Calculated properties

* PtIr₂Zr (P4/mmm): HSEsol density of states within about 0.4 eV of the Fermi energy 0.352 states/eV per atom
* Sn₃GaRh₄Ca₂ (C222): HISS density of states within about 0.4 eV of the Fermi energy 0.359 states/eV per atom
* PtIrBa₂Ge (P4/nmm), neutral Pt monovacancy (VPt), 30-atom simulation cell: HSE06 density of states within about 0.4 eV of the Fermi energy 0.350 states/eV per atom
* Rh₅Ti (Cmmm): vdW-DF density of states within about 0.4 eV of the Fermi energy 1.049 states/eV per atom
* ordered Ga₀.₅Al₀.₅As (Cm), neutral antisite As on the Ga sublattice (AsGa), 40-atom simulation cell: HSE06 density of states within about 0.4 eV of the Fermi energy 0.287 states/eV per atom
* CaLaRh2 (P4/mmm), neutral La vacancy, 32-atom cell: r²SCAN density of states within about 0.4 eV of the Fermi energy 0.494 states/eV per atom
* ordered Zr₀.₂₅Ti₀.₇₅Au (P4mm): PBEsol density of states within about 0.4 eV of the Fermi energy 0.602 states/eV per atom
* Hf4Ag3PdCu4 (I4mm): PBEsol density of states within about 0.4 eV of the Fermi energy 0.451 states/eV per atom, G_VRH 40.95 GPa, Young's modulus (Voigt–Reuss–Hill average) 112.6 GPa, highest Gamma-point phonon wavenumber of the calculated cell 188.8 cm⁻¹, alloy formation enthalpy from the P4/mmm parent compounds HfPdCu and HfAgCu -7.670 meV/atom, ν_VRH 0.375